{"compound": "Mg12In6Al intermetallic", "space_group": "R-3, no. 148", "method": "r²SCAN", "EFG Vzz (In) [×10²¹ V/m²]": 6.44, "EFG asymmetry parameter η at the In site": 0.37, "size of the In NMR quadrupolar coupling CQ [MHz]": 120, "highest NQR transition frequency for In [MHz]": 19.8, "EFG Vzz (Al) [×10²¹ V/m²]": 2.67, "EFG asymmetry parameter η at the Al site": 0.00}
{"compound": "C26H28CoF2N4O10", "space_group": "P-1, no. 2", "method": "r2SCAN+rVV10", "splitting between the top valence band and the next same-spin band [eV]": 0.02, "splitting between the highest spin-up and highest spin-down valence states [eV]": 0.31}